DFT results

Mo self-diffusion along the Σ19 (116)[1-10] symmetric tilt grain boundary in bcc Mo by RPBE (remark: the same calculation in r2SCAN missed its lab check) -> vacancy formation energy of Mo 0.98 eV, SIA formation energy of Mo 0.32 eV
Mo self-diffusion along the coincidence interface of Mo(110) with N-terminated WC-type TaN(0001), 15:14 lattice match, 0.4° rotation, strains of 1.4% and -0.7% in TaN by r²SCAN (remark: this method missed its lab check; an idealized interface) -> vacancy formation energy of Mo 1.92 eV, SIA formation energy of Mo 1.68 eV